{"compound": "SrGe₂Br₅Cl", "space_group": "Cm, #8", "method": "rVV10", "remark": "doubtful: the cell and its end members may not have kept one structure", "formation energy referenced to the C2/m phases of SrGe₂Br₆ and SrGe₂Cl₆ [meV per atom]": 5.519}